Computed values

Within HSE06 on r²SCAN geometries, the metal with the most spin at an O vacancy holding one H (charge 0; with one electron trapped on metals) in amorphous GaZnO_x (Ga/Zn = 5/1) (remark: not checked against measurements; a learned potential made the glass; this method's Ga and In couplings were 30 to 70% too small in two measured radicals; the isotropic part lacks core polarization; such forms are almost never the stable ones; some sites may ionize in a larger cell; some sites aren't minima in HSE06) is found to have a mean signed A_iso of ⁶⁹Ga over 32 sites where that is Ga of 2376 MHz, an A_iso(⁶⁹Ga), minimum over 32 sites where that is Ga of 972 MHz, a highest ⁶⁹Ga Fermi-contact hyperfine coupling across 32 sites where that is Ga of 4889 MHz, a spread (1σ) of the ⁶⁹Ga Fermi contact coupling constant over 32 sites where that is Ga of 1145 MHz, an isotropic ⁶⁹Ga hyperfine coupling (mean over the 22 sites where it's bonded to 3 O) of 2409 MHz and an isotropic ⁶⁹Ga hyperfine coupling (mean over the 6 sites where it's bonded to 3 O and 1 H) of 2181 MHz.
A Ga atom (neighbours O at 1.85, 1.87, 1.89 and 2.06 Å; nearest metal Ga at 2.61 Å; 5.06 Å from the defect) at an O vacancy holding one H (charge 0; as H on metal; the missing O was bonded to 3 Ga; nearest metals Ga at 1.5 Å, Ga at 2.0 Å, Ga at 3.0 Å, Ga at 3.2 Å and Ga at 3.3 Å) in amorphous Ga2O3 was studied in LAK on r²SCAN geometries (remark: not checked against measurements; a learned potential made the glass; the isotropic part lacks core polarization; this form is never the stable one in HSE06), where its ⁶⁹Ga isotropic hyperfine coupling constant equals 1032 MHz, its smallest-magnitude principal component of the ⁶⁹Ga HFC tensor equals 991 MHz, its intermediate-magnitude ⁶⁹Ga A-tensor principal component equals 995 MHz and its largest-magnitude principal value of the ⁶⁹Ga hyperfine tensor equals 1112 MHz.
A Ga atom (neighbours O at 1.80, 1.80 and 1.85 Å; nearest metal Ga at 3.18 Å; 1.88 Å from the defect) at an O vacancy with one H 3.7 Å away (charge 0; as H on metal; the missing O was bonded to 3 Ga; the metals nearest to the vacant site are Ga at 1.8 Å, Ga at 1.9 Å, In at 2.7 Å, Ga at 2.9 Å and Ga at 3.8 Å) in amorphous InGaO_x (In/Ga = 1/2) was studied in r2SCAN (remark: not checked against measurements; a learned potential made the glass; this method's Ga and In couplings were 30 to 70% too small in two measured radicals; the isotropic part lacks core polarization; this form is never the stable one in HSE06), where its ⁶⁹Ga isotropic hyperfine coupling constant equals 287 MHz, its smallest-magnitude principal component of the ⁶⁹Ga HFC tensor equals 268 MHz, its intermediate-magnitude ⁶⁹Ga A-tensor principal component equals 270 MHz and its largest-magnitude principal value of the ⁶⁹Ga hyperfine tensor equals 322 MHz.
Within LAK on r²SCAN geometries, a Ga atom (neighbours O at 1.83, 1.88 and 1.94 Å; nearest metal Zn at 2.96 Å; 1.9 Å from the defect) with the most spin in its sphere at an O vacancy (charge +1; the missing O was bonded to 3 Ga; nearest metals Ga at 1.8 Å, Ga at 1.9 Å, Ga at 2.2 Å, Zn at 2.8 Å and Ga at 3.5 Å) in amorphous phase of In-Ga-Zn-O with 1:2:1 cation stoichiometry (remark: not checked against measurements; a learned potential made the glass; the isotropic part lacks core polarization; this form is never the stable one in HSE06) is found to have a ⁶⁹Ga isotropic hyperfine coupling constant of 2727 MHz, a smallest-magnitude principal component of the ⁶⁹Ga HFC tensor of 2642 MHz, an intermediate-magnitude ⁶⁹Ga A-tensor principal component of 2644 MHz and a largest-magnitude principal value of the ⁶⁹Ga hyperfine tensor of 2895 MHz.
A Ga atom (neighbours O at 1.79, 1.82 and 1.84 Å; H at 1.73 Å; nearest metal Zn at 3.15 Å; 1.73 Å from the defect) at an O vacancy holding one H (charge 0; as H on metal; the missing O was bonded to 2 In and 1 Ga; nearest metals In at 1.7 Å, Ga at 2.0 Å, In at 2.2 Å, Zn at 3.8 Å and In at 3.9 Å) in amorphous In-Ga-Zn oxide (In:Ga:Zn = 2:1:1) was studied in HSE06 on r²SCAN geometries (remark: not checked against measurements; a learned potential made the glass; it may ionize in a larger cell; this method's Ga and In couplings were 30 to 70% too small in two measured radicals; the isotropic part lacks core polarization; this form is never the stable one in HSE06), where its ⁶⁹Ga isotropic hyperfine coupling constant equals 167 MHz, its smallest-magnitude principal component of the ⁶⁹Ga HFC tensor equals 148 MHz, its intermediate-magnitude ⁶⁹Ga A-tensor principal component equals 149 MHz and its largest-magnitude principal value of the ⁶⁹Ga hyperfine tensor equals 206 MHz.
Within r2SCAN, a Ga atom (neighbours O at 1.83, 1.84 and 1.90 Å; nearest metal Zn at 2.91 Å; 1.83 Å from the defect) with the most spin in its sphere at an O vacancy (charge +1; the missing O was bonded to 1 In and 2 Ga; nearest metals Ga at 1.8 Å, In at 2.0 Å, Ga at 2.2 Å, Zn at 3.0 Å and In at 3.2 Å) in amorphous In-Ga-Zn oxide (In:Ga:Zn = 2:3:1) (remark: not checked against measurements; a learned potential made the glass; this method's Ga and In couplings were 30 to 70% too small in two measured radicals; the isotropic part lacks core polarization; this form is never the stable one in HSE06) is found to have a ⁶⁹Ga isotropic hyperfine coupling constant of 1272 MHz, a smallest-magnitude principal component of the ⁶⁹Ga HFC tensor of 1204 MHz, an intermediate-magnitude ⁶⁹Ga A-tensor principal component of 1210 MHz and a largest-magnitude principal value of the ⁶⁹Ga hyperfine tensor of 1401 MHz.
Within LAK on r²SCAN geometries, a Ga atom (neighbours O at 1.86, 1.94, 1.98 and 2.03 Å; H at 1.86 Å; nearest metal Zn at 2.88 Å; 1.86 Å from the defect) with the most spin in its sphere at an O vacancy holding two H (charge +1; as H2; the missing O was bonded to 2 Ga and 2 Zn; nearest metals Ga at 2.2 Å, Ga at 2.3 Å, Zn at 2.3 Å, Zn at 2.4 Å and Zn at 3.4 Å) in amorphous GaZnO_x (Ga/Zn = 2/1) (remark: not checked against measurements; a learned potential made the glass; the isotropic part lacks core polarization; this form is never the stable one in HSE06) is found to have a ⁶⁹Ga isotropic hyperfine coupling constant of 1260 MHz, a smallest-magnitude principal component of the ⁶⁹Ga HFC tensor of 1211 MHz, an intermediate-magnitude ⁶⁹Ga A-tensor principal component of 1216 MHz and a largest-magnitude principal value of the ⁶⁹Ga hyperfine tensor of 1355 MHz.
Within LAK on r²SCAN geometries, a Ga atom (neighbours O at 1.90, 1.91, 1.92, 1.94 and 2.16 Å; nearest metal Zn at 2.75 Å; 4.41 Å from the defect) at an O vacancy (charge +1; the missing O was bonded to 1 Ga and 3 Zn; nearest metals Ga at 1.7 Å, Zn at 2.0 Å, Zn at 2.6 Å, Zn at 2.8 Å and Ga at 3.2 Å) in amorphous GaZnO_x (Ga/Zn = 1/5) (remark: not checked against measurements; a learned potential made the glass; the isotropic part lacks core polarization; this form is never the stable one in HSE06) is found to have a ⁶⁹Ga isotropic hyperfine coupling constant of 21.0 MHz, a smallest-magnitude principal component of the ⁶⁹Ga HFC tensor of 19.0 MHz, an intermediate-magnitude ⁶⁹Ga A-tensor principal component of 19.1 MHz and a largest-magnitude principal value of the ⁶⁹Ga hyperfine tensor of 25.0 MHz.